We ran r2SCAN+rVV10 on Pca2₁ Hf₀.₅Zr₀.₅O₂ with Ba on 3.12% and Ta on 6.25% of the cation sites (zero pressure, one Zr₁₅Hf₁₄Ta₂BaO₆₄ SQS) and found that its effective CN of Ba is 7.0, its average bond distance of Ba to its bonded neighbors is 2.491 angstrom, its effective CN of O is 3.3 and its average bond distance of O to its bonded neighbors is 2.132 angstrom. We ran hybrid DFT (HSE06) on Rh in an interstitial position in monoclinic HfO₂ (charge 0, spin 1/2, about C1 symmetry, nucleus: O with 3 Hf at 2.10 to 2.14 Å and 1 Rh at 2.22 Å, 2.22 Å from the atom with the most spin) (remark: this charge is never the stable one) and found that its ¹⁷O principal hyperfine coupling constant (smallest in magnitude) is -41.0 MHz, its principal component of A(¹⁷O) with the second-largest magnitude is -41.4 MHz, its ¹⁷O principal hyperfine coupling constant (largest in magnitude) is -69.4 MHz and its core correction A_1c to the ¹⁷O Fermi-contact hyperfine coupling is 6.88 MHz. We ran optB88-vdW//rev-vdW-DF2 on *MoO₂Br₂ → *MoO₂Br + *Br on Mo(321) predosed with boron to 16.2 atoms nm⁻² (1.11 nm² surface supercell) (remark: the same calculation in rev-vdW-DF2 missed its lab check on clean surfaces' barriers; the search may have missed a lower arrangement of the layer) and found that its apparent activation energy relative to the gas-phase reactant is -3.13 eV. When an In atom (neighbours O at 2.07, 2.10, 2.17, 2.22 and 2.24 Å; nearest metal In at 3.26 Å; 4.4 Å from the defect) at an O vacancy holding one H (charge 0; as H on metal; the missing O was bonded to 3 In; nearest metals In at 2.0 Å, In at 2.0 Å, In at 2.3 Å, Zn at 2.8 Å and Zn at 3.0 Å) in amorphous phase of In-Ga-Zn-O with 4:2:3 cation stoichiometry is calculated with LAK on r2SCAN geometries (remark: not checked against measurements; a learned potential made the glass; it may ionize in a larger cell; the isotropic part lacks core polarization; this form is never the stable one in HSE06), the ¹¹⁵In isotropic hyperfine coupling constant is 126 MHz, the smallest-magnitude principal value of the ¹¹⁵In hyperfine tensor is 125 MHz, the ¹¹⁵In hyperfine coupling tensor principal component (intermediate in magnitude) is 125 MHz and the principal ¹¹⁵In hyperfine coupling constant of greatest magnitude is 127 MHz.